{"formula": "interstitial O in amorphous In-Zn oxide (In:Zn = 1:2)", "case": "at a site where it rests at charge 0 as a peroxide ion, with O bonded to Zn at 1.97 Å, In at 2.09 Å, and O bonded to Zn at 2.06 Å, Zn at 2.12 Å, Zn at 2.18 Å", "xc": "HSE06 (relaxed in HSE06)", "remark": "a learned potential made the glass; not checked against measurements, and a related check on crystals missed; one site in one model; a lower form of another sort isn't counted", "E_CBM - E(0/-) [eV]": 0.14, "E_CBM - E(-/2-) [eV]": 0.74, "acceptor ionization energy (0/-) [eV]": 1.96, "E(-/2-) - E_VBM [eV]": 1.35}
{"formula": "Cu-Hf-In compound Cu₂HfIn", "sg": "Fm3̄m", "case": "r2SCAN structure", "xc": "LAK + Boltzmann transport with a constant mean free path", "remark": "the same calculation in r2SCAN missed its lab check", "weak-field ordinary Hall coefficient at 295 K [×10⁻¹⁰ m³/C]": -2.50}
{"formula": "prereaction complex for the ligand exchange In(CH₃)₃(g) + Al(CH₃)₂Cl(g) → In(CH₃)₂Cl(g) + Al(CH₃)₃(g)", "case": "singlet", "xc": "ωB97X-D3(BJ)", "scissile In–C bond distance [Å]": 2.41, "bond order (Mayer) of the In–C bond broken on going from reactants to products": 0.42, "scissile Al–Cl bond distance [Å]": 2.15, "bond order (Mayer) of the Al–Cl bond broken on going from reactants to products": 1.09, "In-Cl internuclear distance for the bond formed in going from reactants to products [Å]": 3.89, "In-Cl Mayer bond order (bond formed by the reaction)": 0.00}
{"formula": "fluorinated m-HfO₂(1̄11) (18.3 F/nm²) with adsorbed Cr(CO)₆", "case": "coverage 0.76 per nm², intact", "xc": "r²SCAN+rVV10", "remark": "not checked against measurements; the surface is metastable, as it has a lower form; a bond of the surface opens", "E_ads (negative for stable adsorption) [eV]": -0.68}
{"formula": "amorphous 2:1:1 indium-gallium-zinc oxide", "case": "In atom (bonded to 5 O at 2.10 to 2.21 Å), defect-free, quenched sample 4", "xc": "LAK on r²SCAN geometries", "remark": "such values missed their lab check, which had only other elements; a learned potential made the glass", "¹¹⁵In nuclear quadrupole coupling constant (C_Q) [MHz]": -192}
{"formula": "the gas-phase reaction Cu(hfac)(NMe3) → Cu(hfac) + NMe3", "case": "hfac: hexafluoroacetylacetonato", "xc": "ωB97M-V//PBE0-D3(BJ)", "remark": "this method missed its lab check", "bond-breaking enthalpy at 298 K [kJ mol⁻¹]": 142.8, "ΔG (298 K, 1 bar) [kJ mol⁻¹]": 95, "ΔG (500 K, 1 bar) [kJ mol⁻¹]": 59, "ΔG (700 K, 1 bar) [kJ mol⁻¹]": 24}
{"formula": "transition state of the gas-phase reaction Ti(N(CH3)2)4 + Si(NH2)4 → Ti(NHSi(NH2)3)(N(CH3)2)3 + HN(CH3)2", "case": "singlet path; second reactant: a molecular model of an amino group; surface modeled: silicon nitride", "xc": "ωB97X-D3(BJ)", "remark": "another of the model's groups binds in the highest saddle, which may lie too low", "bond-breaking Ti···N distance [Å]": 2.24, "Mayer bond order of the breaking Ti–N bond": 0.48, "bond-breaking H···N distance [Å]": 1.23, "Mayer bond order of the breaking H–N bond": 0.48, "Ti-N distance (forming bond) [Å]": 2.29, "Mayer bond order of the incipient Ti···N bond": 0.45}
{"formula": "low-density amorphous InGaZnO₄ (5.24 g/cm³)", "case": "In atom (bonded to 6 O at 2.09 to 2.33 Å), defect-free, quenched sample 6", "xc": "HSE06 on r²SCAN geometries", "remark": "such values missed their lab check, which had only other elements; a learned potential made the glass", "¹¹⁵In nuclear quadrupole coupling constant (C_Q) [MHz]": -200}